First-principles data

HSE gives Hf2W10Mo9C21 [P-62m] (far pair) a density of states within about 0.4 eV of the Fermi level of 0.242 states/eV per atom.

HSE12 gives neutral antisite Ti on the Nb sublattice (Ti_Nb) in HfNbTi3C5 [R3m] (40-atom cell) a density of states within about 0.4 eV of the Fermi level of 0.128 states/eV per atom.

HSE gives Nb5Au [Cmmm] a density of states within about 0.4 eV of the Fermi level of 0.725 states/eV per atom.

HISS predicts that TiMo3Se5Te3 [P1] has a density of states within about 0.4 eV of the Fermi level of 0.234 states/eV per atom.

GAM predicts that a neutral C interstitial (C_i) in Zr8C3N2 [C2/m] (26-atom cell) has a density of states within about 0.4 eV of the Fermi level of 0.336 states/eV per atom.

r²SCAN+rVV10 gives neutral antisite Pt on the Hf sublattice (Pt_Hf) (site 2 of 2) in Hf2Pt3Ni3 [P63/mmc] (48-atom cell) a density of states within about 0.4 eV of the Fermi level of 0.689 states/eV per atom.

GGA-PBEsol predicts that Hf4ZnInN2 [P-6m2] has a density of states within about 0.4 eV of the Fermi level of 0.325 states/eV per atom.

r²SCAN predicts that an Au dopant on a Mg site (Au_Mg) (14-fold site) in Mg3Ag4Al [I4/mmm] (16.7% Au) has a density of states within about 0.4 eV of the Fermi level of 0.257 states/eV per atom.